Calculated properties

Crystal; Symmetry; System; Functional; Remark; Substitution energy [eV]
tetragonal Pt3Al; P4/mbm; Ta_{Pt} (site 3 of 3), 1 out of 24; DFT (r2SCAN); doubtful: a label or description may not fit the structure that was computed; -1.17